Computed values

monoclinic Cd2Hg2Mg5ZnSe10 (No. 6) was studied in DFT-HSE06, where its onset of strong absorption (10 per μm) equals 3.181 eV, its reflectance at 589 nm equals 22.32 %, its refractive index at 589 nm equals 2.763, its refractive index at 193 nm equals 2.555 and its extinction coefficient at 193 nm equals 1.879.